Computed values

Within PBE, RuNi2AgAl4 in R-3m (+2.4% biaxial strain in the (0001) plane) is found to have a calculated band gap of 0.00 eV.